Within optB88-vdW//rev-vdW-DF2, *CHCHCHCHCCH → *CHCCHCHCCH + *H over Mo(111) (remark: not checked against measurements) is found to have a reaction energy relative to isolated adsorbed species, without coadsorbate interactions of -0.90 eV.

the gas-phase ion-pair formation e⁻ + GaEt3 → GaEt2⁺ + C2H5⁻ + e⁻ was studied in B2GP-PLYP-D3(BJ)//ωB97X-D3(BJ) (remark: not checked against measurements), where its 0 K thermochemical limit for the reaction equals 9.02 eV.

Within ωB97M-V/SMD//B3LYP-D4, Si–N bond scission by aqueous HF/H3PO4 in the SiN_x model cluster Si(NH2)3-N(SiH3)2 (reactants plus 3 explicit H2O, preformed etchant complex conc. 1 M, associative mechanism) (remark: this method missed its lab check) is found to have a ΔG(separated reactants → reactant complex) at 25 °C of 1.2 kJ mol⁻¹, a Gibbs free energy of the first transition state (Si-F bond formation) relative to the separated reactants at 25 °C of 3.9 kJ mol⁻¹, a Gibbs energy change from the separated reactants to the first intermediate (adduct) at 25 °C of -49.0 kJ mol⁻¹, a G(INT2, adduct) − G(separated reactants) at 25 °C of -72.6 kJ mol⁻¹, a Gibbs energy ΔG at 25 °C of the third TS referenced to the separated reactants (Si–O bond formation accompanied by 2 hydrogen transfers) of -33.9 kJ mol⁻¹ and a Gibbs free energy of the third intermediate (adduct) relative to the separated reactants at 25 °C of -134.9 kJ mol⁻¹.

Within HSE06 (relaxed in HSE06), amorphous indium gallium oxide (In:Ga = 1:1 in atomic ratio) with interstitial hydrogen (remark: a learned potential made the glass; probably too shallow; leaves out levels buried in the valence band) is found to have a site-to-site spread (SD) of the occupied H Kohn-Sham eigenvalue, charge state -1 of 0.22 eV.

amorphous indium gallium oxide (In:Ga = 3:1 in atomic ratio) with interstitial hydrogen (per-site values, averaged) was studied in HSE06 (relaxed in HSE06) (remark: a learned potential made the glass; not checked against measurements; some of its traps are shallow in r2SCAN, and may ionise in a larger cell), where its energy of a hydroxyl with two nearby trapped electrons relative to the hydride in charge state -1 equals -0.54 eV.

Within PBE0-D3(BJ)//ωB97X-D3(BJ), the gas-phase oxidative addition MoCl4 + N2H4 → Mo(NH2)2Cl4 (remark: the same calculation in ωB97M-V missed its lab check on transition metals' reaction enthalpies; the path may end in a higher isomer of the product) is found to have an enthalpy change of the reaction at 298 K of -69.6 kJ mol⁻¹.

Sn-O bond scission by aqueous OH⁻ in Sn(OH)3-OSi(OH)3 (a model cluster for Sn silicate) (3 more waters included explicitly, 1 mol dm⁻³ etchant, proceeds by hydrolysis) was studied in PBE0-D3(BJ)/SMD//B3LYP-D4 (remark: this method missed its lab check; rough, as its top isn't a saddle; the metal has fewer neighbors than in many solids, so may react far more easily than its film; the metal may hold too few waters; ωB97M-V's barriers on metals are below measured ones; forms with a further bridge, which can be much lower, were left out), where its ΔG‡ at 25 °C (maximum rise in G from the reactants or any prior minimum) equals 29.3 kJ mol⁻¹ and its log10 k (Eyring, per bond, k in s⁻¹, 25 °C, 1 M etchant) equals 7.7.

Within transition-state theory on rev-vdW-DF2//r²SCAN+rVV10, the reaction Ru(tmm)(CO)3 → C7H5O3Ru* + H* (by C-H scission; Ru(tmm)(CO)3 = tricarbonyl(trimethylenemethane)ruthenium) at a full inhibitor layer of bis(dimethylamino)dimethylsilane (bound by SiMe2(NMe2)2 → SiC6H17N2* + ½ H2; 1.9 per nm²) on clean Ru(0001) (1.57 nm² slab cell, gas phase at 10 Pa) (remark: not checked against measurements; an unconfirmed saddle; the inhibitors move aside, over an unknown barrier; with estimated vibrations) is found to have a kB T² d ln k/dT for the reaction from the adsorbed state at 250 °C of 0.92 eV, a decadic logarithm of the rate coefficient in s⁻¹ for reaction out of the adsorbed state at 250 °C of 3.5, a decadic logarithm of the reverse reaction rate constant, k in s⁻¹, at 250 °C of 6.5 and a log10 of the reactive sticking probability at 250 °C of -11.3.